Formula, Space group, Case, Method, Remark, Result
Hg3Zn5Se8, "Pm, monoclinic", "(001) biaxial strain, ε = +1%", PET-MAD-S 1.6 (machine-learned potential), -, E(ε) − E(0) 1.512 meV/atom; direction-averaged in-plane stress σ_ip (positive for tension) 0.953 GPa
In2SeS, -, "2D form, in-plane strain: -1.2%, biaxial", DFT (PBEsol), -, E(ε) − E(0) 2.392 meV/atom; mean in-plane stress (σ_xx + σ_yy)/2 (negative in compression) -0.944 N/m
15R-SiC, -, "(0001) biaxial strain, ε = +1.2%", Vashishta (force field), -, E(ε) − E(0) 4.070 meV/atom; direction-averaged in-plane stress σ_ip (positive for tension) 5.142 GPa
zincblende AlN, -, "(111) biaxial strain, ε = +2.25%", MEAM (force field), -, E(ε) − E(0) 11.72 meV/atom; direction-averaged in-plane stress σ_ip (positive for tension) 7.762 GPa
hexagonal Li3P, -, "+3% equibiaxial strain in (0001), other strain components zero", revPBE+D3(BJ), -, E(ε) − E(0) 10.34 meV/atom; direction-averaged in-plane stress σ_ip (positive for tension) 3.992 GPa
Au2CuIn3Sn6, "P3m1, trigonal", "+1.6% equibiaxial strain in (0001), other strain components zero", PET-OMat-S (machine-learned potential), -, E(ε) − E(0) 4.146 meV/atom; direction-averaged in-plane stress σ_ip (positive for tension) 1.592 GPa
CsCl-type CoFe, -, [111] axis strained uniaxially by +2%, EAM (force field), -, E(ε) − E(0) 4.088 meV/atom; stress along the uniaxial loading direction (positive for tension) 5.549 GPa
Pb2HfNbO6, "P4/mmm, tetragonal", "(001) biaxial strain, ε = -0.75%", DFT (PBEsol), doubtful, E(ε) − E(0) 1.966 meV/atom
galena (PbS), Fm-3m, +4.5% uniaxial strain along [110], PET-OMAD-S (machine-learned potential), -, E(ε) − E(0) 7.057 meV/atom; stress along the uniaxial loading direction (positive for tension) 2.018 GPa
La2Sb, "I4/mmm, tetragonal", "(001) biaxial strain, ε = -1%", PET-OMat-S (machine-learned potential), -, E(ε) − E(0) 1.717 meV/atom; direction-averaged in-plane stress σ_ip (positive for tension) -0.853 GPa
MoO3, -, "2D form, in-plane strain: +1.2%, biaxial", SevenNet-0 (machine-learned potential), -, E(ε) − E(0) 2.098 meV/atom; mean in-plane stress (σ_xx + σ_yy)/2 (negative in compression) 1.460 N/m
BaSrIrO4, "I4mm, tetragonal", "(001) biaxial strain, ε = -1%", SevenNet-0 (machine-learned potential), -, E(ε) − E(0) 1.717 meV/atom; direction-averaged in-plane stress σ_ip (positive for tension) -1.910 GPa
HfTe5, -, "sheet, +3% biaxial strain in its plane", r2SCAN meta-GGA, -, E(ε) − E(0) 17.59 meV/atom; mean in-plane stress (σ_xx + σ_yy)/2 (negative in compression) 1.929 N/m
InGa2AlSb4, R3m, +1.5% uniaxial strain along [0001], r2SCAN meta-GGA, -, E(ε) − E(0) 1.983 meV/atom; stress along the uniaxial loading direction (positive for tension) 1.382 GPa
Zn5S3SeTe, "Imm2, orthorhombic", "(001) biaxial strain, ε = -1%", DFT (PBEsol), -, E(ε) − E(0) 1.281 meV/atom; direction-averaged in-plane stress σ_ip (positive for tension) -0.864 GPa
β-Si3N4, -, sheared by +3% between the [11-20] and [1-100] axes, PET-OMAD-S (machine-learned potential), -, E(ε) − E(0) 3.094 meV/atom; tangential stress 3.147 GPa
Ti3CN2, "P21/m, monoclinic", "-3% equibiaxial strain in (001), other strain components zero", PET-OMat-S (machine-learned potential), -, E(ε) − E(0) 37.22 meV/atom; direction-averaged in-plane stress σ_ip (positive for tension) -21.62 GPa
Sn4GeSi7, "Pm, monoclinic", "(001) biaxial strain, ε = -3%", DFT (PBEsol), -, E(ε) − E(0) 23.75 meV/atom; direction-averaged in-plane stress σ_ip (positive for tension) -5.235 GPa
SiSn, "Pmma, orthorhombic", [010] axis strained uniaxially by -1%, MACE-MPA-0 (machine-learned potential), -, E(ε) − E(0) 0.388 meV/atom; stress along the uniaxial loading direction (positive for tension) -0.459 GPa
Li4Br3Cl, "Pm-3m, cubic", sheared by +3.38% between the [001] and [110] axes, PET-OMat-S+D3(BJ) (machine-learned potential), -, E(ε) − E(0) 1.488 meV/atom; tangential stress 0.770 GPa
stannite Cu2CdSnSe4, -, "(001) biaxial strain, ε = -1.6%", DFT (PBEsol), -, E(ε) − E(0) 2.458 meV/atom; direction-averaged in-plane stress σ_ip (positive for tension) -1.043 GPa
CsMn2P2, I4/mmm, +0.8% biaxial strain in the (001) plane, MACE-MPA-0 (machine-learned potential), -, E(ε) − E(0) 1.010 meV/atom; direction-averaged in-plane stress σ_ip (positive for tension) 0.935 GPa
Al3As2PO12, "C2, monoclinic", [001] axis strained uniaxially by +1.6%, CHGNet 0.3.0 (machine-learned potential), -, E(ε) − E(0) 0.540 meV/atom; stress along the uniaxial loading direction (positive for tension) 0.764 GPa
Mn6ZnGeC2, "P4/mmm, tetragonal", [001] axis strained uniaxially by +0.5%, SevenNet-l3i5 (machine-learned potential), -, E(ε) − E(0) 0.208 meV/atom; stress along the uniaxial loading direction (positive for tension) 1.154 GPa